First-principles data

[SCAN] MoVSe4 in P-6m2 (remark: doubtful: it includes the strain energy of another functional's geometry): E_f = -0.75 eV/atom
[HSE] PbGe2Si2 in R3m (remark: doubtful: it includes the strain energy of another functional's geometry): E_f = 0.24 eV/atom
[revTPSS] SbGaF6 in R-3 (remark: doubtful: it includes the strain energy of another functional's geometry): E_f = -2.40 eV/atom
[r²SCAN] Ti2Rh2AsP in P-4m2: E_f = -1.06 eV/atom
[GGA-PBEsol] YInSSe in R3m: E_f = -1.35 eV/atom
[PBEsol+D3(BJ)] LaAgGaIn in F-43m (remark: doubtful: it includes the strain energy of another functional's geometry): E_f = -0.41 eV/atom
[r²SCAN] In2Ga3N5 in Imm2: E_f = -0.38 eV/atom
[r2SCAN+D3(BJ)] Mg2GaSn in I4/mmm: E_f = -0.12 eV/atom
[optPBE-vdW] LaInSi2 in P-3m1: E_f = -0.35 eV/atom
[r2SCAN+D4] In2Ga2N3As in P3m1: E_f = -0.21 eV/atom
[r2SCAN+SOC] ZrRhPdPt in Pmmm: E_f = -0.91 eV/atom
[HSE] Li2BaAsP in I4mm (remark: doubtful: it includes the strain energy of another functional's geometry): E_f = -0.96 eV/atom